HSE predicts that half-Heusler TiCoAs [F-43m] has a theoretical minimum direct band gap of 2.70 eV.